According to DFT (PBEsol), Ba5Se2S2Te in Cm has an energy of mixing from Ba5Se4Te and Ba5S4Te in the I4/m structure of 3.501 meV/atom.